Formula & Space group & Functional & Theoretical bandgap energy [eV] \\
\hline
monoclinic CsBiO$_2$ (cesium bismuth oxide) & C2/c, No. 15 & PBEsol & 2.31 \\